## BSiPN4 [R3], neutral N vacancy (3-fold site), 56-atom cell
PBEsol results
remark: doubtful
calculated largest gap near EF: 1.668 eV